DFT results

Y2PdZn3Al4 [P-4m2]; r²SCAN; formation enthalpy: -0.55 eV/atom
ZrPt9Zn2 [P4/mmm]; r²SCAN; formation enthalpy: -0.64 eV/atom
K3PmAc2S6 [C2/m]; r2SCAN+rVV10; formation enthalpy: -2.17 eV/atom
MgNiGa [Imma]; r²SCAN; formation enthalpy: -0.37 eV/atom
YCuGe [P63/mmc]; r²SCAN; formation enthalpy: -0.77 eV/atom
Sr6ZnRu2O12 [C2/m]; r²SCAN; formation enthalpy: -2.41 eV/atom
Sc6RuAs2 [P-62m]; r²SCAN; formation enthalpy: -0.89 eV/atom
Ni5Cu3 [Cmmm]; r²SCAN; formation enthalpy: 0.06 eV/atom
Na3PaHf2Te6 [P-1]; r2SCAN+rVV10; formation enthalpy: -1.00 eV/atom
Sc5HfRh6 [Cmmm]; r²SCAN; formation enthalpy: -1.05 eV/atom
SrPd3P [P4/nmm]; r²SCAN; formation enthalpy: -0.85 eV/atom
ScFeGe [P-62m]; r²SCAN; formation enthalpy: -0.57 eV/atom
Rb3Hg2Cl7 [I4/mmm]; r2SCAN+rVV10; formation enthalpy: -1.58 eV/atom
Ba7Ru4O15Br2 [R-3m]; r²SCAN; formation enthalpy: -2.25 eV/atom
Pd2SbTe2 [P63/mmc]; r2SCAN+rVV10; formation enthalpy: -0.39 eV/atom
YAuSi2 [Cmcm]; r²SCAN; formation enthalpy: -0.59 eV/atom
VRuRhGa [P4mm]; r²SCAN; formation enthalpy: -0.52 eV/atom
HgIn2F2 [I4/mmm]; r²SCAN; formation enthalpy: -1.47 eV/atom
SrTmCuSe3 [Cmcm]; r²SCAN; formation enthalpy: -1.79 eV/atom
Hf2Ti3P2 [C2/m]; r²SCAN; formation enthalpy: -0.99 eV/atom
Sc4ZrSb5 [Immm]; r2SCAN+rVV10; formation enthalpy: -1.06 eV/atom
Sc4Ru2Sn5 [P2/m]; r²SCAN; formation enthalpy: -0.53 eV/atom
Zr5In3 [Cmmm]; r²SCAN; formation enthalpy: -0.32 eV/atom
C16H13CuIN2P [P-1]; r2SCAN+rVV10; formation enthalpy: 0.01 eV/atom
Ti5Ga2As2 [Cmce]; r²SCAN; formation enthalpy: -0.80 eV/atom
Rb3La2DySe6 [C2/m]; r2SCAN+rVV10; formation enthalpy: -2.07 eV/atom
Ti2Ta2C3 [C2/m]; r²SCAN; formation enthalpy: -0.85 eV/atom
Rh2Pt3Cu [P4/mmm]; r²SCAN; formation enthalpy: -0.07 eV/atom
Hf2Ru3Sb2 [R3m]; r²SCAN; formation enthalpy: -0.67 eV/atom
CaInAlS4 [Cmcm]; r²SCAN; formation enthalpy: -1.41 eV/atom
K3AcSc2Te6 [C2/m]; r2SCAN+rVV10; formation enthalpy: -1.55 eV/atom
CmTeI [Pmmn]; r2SCAN+rVV10; formation enthalpy: -1.53 eV/atom